Computed values

formula & theory & remark & result \\
\hline
MoSSe on Mo0.25W0.75Te2 & r2SCAN+rVV10 & - & binding energy E$_{b}$ 17.51 meV/Å^2; separation between the two sheets 3.728 Å; interface dipole energy 0.057 eV \\
Ba3Pb on amorphous SiO2 & r2SCAN with HSE06 band edges & a learned potential made the glass; doubtful & p-type barrier height 6.526 eV \\
largely disordered Y3Tc on amorphous HfO2 with 4.5 O/nm² between them & r²SCAN & a learned potential made the glass; this method failed its lab check & effective work function of the metal on the dielectric 3.299 eV \\
Pt$_{2}$Si (101)/hexagonal Co (10$\bar{1}$0) & r2SCAN+rVV10 & - & interfacial work of separation 3.19 J/m²; minimum distance across the interface d$_{min}$ 2.49 Å; work function difference (Pt$_{2}$Si minus Co) 0.40 eV \\